DFT (r2SCAN) gives Mg₅TiZn₆ (space group Cmmm, no. 65) an elastic constant (C44) of 54.8 GPa, an elastic constant (C55) of 59.4 GPa and an elastic constant (C66) of 17.4 GPa.
r2SCAN+rVV10 predicts that K₃NdSm₂Te₆ (space group C2/m, no. 12) has a mean electron effective mass of 0.48 m_e.
DFT (r2SCAN) gives PrZn (space group Pm-3m) an elastic constant (C11) of 80.6 GPa, an elastic constant (C12) of 41.6 GPa and an elastic constant (C44) of 37.5 GPa.
r2SCAN+U predicts that CaFeCmO₄ (space group Cmc2₁, no. 36) has a nearest neighbours (Fe–O) of 1.95 Å, a nearest neighbours (Ca–O) of 2.24 Å and a nearest neighbours (Cm–O) of 2.24 Å.